DFT results

formula & method & remark & association energy for neutral pair from neutral constituents (positive = bound) [eV] \\
\hline
Nb on W's site beside F on Se's site in free-standing monolayer 2H-WSe2 & r2SCAN+rVV10 & not checked against measurements & 1.60 \\
Cl_Se substitution with a neighbouring V_Se on the far side of free-standing 1L 2H-MoSe₂ & HSE06 & not checked against measurements & 0.75 \\
Hf substitution at Mo paired with a neighbouring H adatom, free-standing 2D 2H-MoTe₂ & HSE06 & the same atoms are lower as another defect; not checked against measurements & 1.13 \\